Relaxed structures from a DFT study of the reaction B-O + HBr → B-Br + H-O of one molecule with one B-O bond in borophosphosilicate glass with three B and two P to 14 Si (modelled as Si28B6P4O75)

They can include metastable forms, forms that only their symmetry keeps from distorting, and reference structures, such as a clean host or a free molecule. Many lattices were held, and may come from another functional. Learned potentials proposed many of the starting structures, and made any amorphous part.

A cell of the film after the reaction (6 B, 1 Br, 1 H, 75 O, 4 P and 28 Si atoms), relaxed in r2SCAN+rVV10:
115
Lattice="11.586 -0.1033 0.2494 -0.1051 11.793 0.2544 0.2481 0.2535 11.7058" pbc="T T T"
O 8.64 1.05 0.398
Si 7.624 2.309 0.443
O 11.501 9.334 0.666
Si 1.808 6.86 0.762
O 1.749 10.932 0.845
O 6.15 1.778 0.889
O 2.114 8.481 0.867
O 0.248 6.593 0.996
O 9.527 7.802 1.137
B 5.927 7.931 1.195
Si 5.361 10.502 1.194
O 6.959 10.785 1.312
O 8.078 3.44 1.464
O 5.134 8.965 1.638
O 2.313 1.298 1.805
O 2.709 6.088 1.857
Si 10.418 6.72 1.959
O 6.207 6.918 2.04
O 9.643 5.347 2.1
O 11.446 0.3 2.241
Si 5.423 1.25 2.236
O 4.661 11.57 2.188
Si 1.306 11.769 2.176
O 10.417 2.743 2.423
Si 9.237 3.853 2.498
O 4.261 2.282 2.662
B 2.941 1.96 2.81
O 8.974 0.54 2.996
Si 10.431 1.252 3.058
O 6.454 1.146 3.47
Si 2.853 6.163 3.476
O 10.782 7.33 3.455
O 1.648 10.87 3.458
Si 5.884 6.927 3.645
O 4.277 6.807 3.821
Si 7.756 0.401 4.048
O 2.273 2.255 3.958
O 8.584 3.779 3.967
O 1.577 7.105 3.963
O 2.702 4.772 4.231
O 6.828 5.746 4.168
P 0.079 6.65 4.255
O 6.336 8.293 4.344
O 11.445 5.105 4.493
O 7.365 10.636 4.564
O 10.761 1.366 4.659
B 1.521 10.617 4.785
Si 2.775 3.379 5.022
Si 7.645 4.628 4.972
O 0.464 9.867 5.233
Si 6.386 9.583 5.281
O 8.233 1.089 5.439
O 4.926 10.265 5.438
O 4.287 3.074 5.467
O 6.63 3.577 5.639
O 2.45 11.098 5.656
O 11.346 7.26 5.838
Si 9.723 1.507 5.901
O 8.672 5.271 6.077
B 5.357 3.604 6.18
O 1.79 3.273 6.311
Si 0.353 8.688 6.335
Si 3.812 10.815 6.461
O 9.777 2.94 6.611
Br 4.942 5.688 6.71
O 6.957 9.173 6.731
O 4.394 0.435 6.835
O 10.161 0.411 7.039
O 1.782 8.352 6.959
Si 9.392 4.38 7.221
O 5.396 2.848 7.531
O 3.595 9.722 7.634
O 0.723 1.224 7.699
O 10.853 8.873 7.714
Si 1.611 2.592 7.758
O 10.789 5.017 7.806
B 2.835 8.605 7.797
Si 4.463 1.532 7.994
H 5.638 3.465 8.331
Si 7.168 9.364 8.305
P 10.869 0.684 8.413
O 3.023 2.129 8.381
O 8.323 4.274 8.417
O 8.646 9.938 8.61
O 0.839 3.612 8.744
O 1.155 6.024 8.714
O 3.182 7.685 8.732
Si 10.179 9.62 8.947
O 6.066 10.397 8.883
O 7.041 7.936 9.04
P 11.61 4.842 9.138
O 10.974 11.029 9.214
O 5.243 0.981 9.278
O 10.201 1.6 9.322
O 5.89 4.37 9.427
O 3.596 5.091 9.356
Si 2.579 6.375 9.439
B 4.902 5.317 9.673
Si 7.532 4.459 9.783
Si 5.931 11.475 10.075
O 5.232 6.477 10.317
O 10.317 8.715 10.286
O 1.974 9.927 10.336
O 10.827 4.934 10.359
Si 6.715 7.148 10.396
O 7.744 5.894 10.504
O 7.44 11.824 10.542
O 7.772 3.186 10.687
O 2.375 6.622 10.999
O 5.119 10.933 11.366
O 6.705 8.191 11.628
Si 10.271 9.213 11.826
P 1.666 9.893 11.757
O 9.44 10.572 11.853
Si 8.256 11.638 11.933
